Computed values

An atomically thin sheet of NiBr2 (uniaxial ΔL/L0 = -1% along the in-plane direction orthogonal to a shortest lattice vector) was studied in PBEsol, where its net spin moment equals 0.67 μB/atom.